Calculated properties

Crystal; Space group; Case; Method; Remark; Specific surface energy [J/m²]
LiReO3 (11-20); R3c, No. 161; 5.1 Å thin film; DFT-PBEsol; -; 1.25
TaN (110); I41md, No. 109; 17.4 Å thin film; PET-MAD-S 1.6 (machine-learned potential); -; 3.06
L12 PtNi3 (111); Pm-3m, No. 221; 6.2 Å thin film; DFT-HSE06; doubtful: it includes the strain energy of another functional's geometry; 1.03
NiAu4Sn10; R-3m; (0001) surface, 19.9 Å film; WC; doubtful: it includes the strain energy of another functional's geometry; 0.52
La2AuCu; Pmn21; (110) surface, 7.9 Å film; DFT (LDA); doubtful: it includes the strain energy of another functional's geometry; 1.11
KBaSb; F-43m; (110) surface, 14.4 Å film; DFT-HSE06; -; 0.35
VWMo2Si8 (010); Cmm2, No. 35; 11.7 Å thin film; HISS+SOC; doubtful: it includes the strain energy of another functional's geometry; 2.78
Cr2O3 (010); Immm, No. 71; 3.9 Å thin film; DFT-r2SCAN; not the ground state; 1.19
CoNi3 (11-20); P-6m2, No. 187; 4.9 Å thin film; DFT-r2SCAN; doubtful: it includes the strain energy of another functional's geometry; 2.51
Ba2AuCuAs2 (11-20); P-6m2, No. 187; 6.6 Å thin film; vdW-DF-C09; doubtful: it includes the strain energy of another functional's geometry; 1.01
MgIn2Ga (110); I-4m2, No. 119; 8.8 Å thin film; DFT-r2SCAN; -; 0.56
YZrBi (100); I4/mmm, No. 139; 4.3 Å thin film; DFT-r2SCAN; -; 1.29
GaAl3As2Sb2 (11-20); P3m1, No. 156; 10.4 Å thin film; DFT-HSE06; -; 0.52
ZrV3C4 (11-20); R-3m, No. 166; 6.0 Å thin film; PET-MAD-S 1.6 (machine-learned potential); -; 3.08
BaMgAg (001); Pnma, No. 62; 4.5 Å thin film; DFT-r2SCAN; -; 0.49
Nb6NiCu (100); I4/mmm, No. 139; 4.6 Å thin film; WC; doubtful: it includes the strain energy of another functional's geometry; 2.38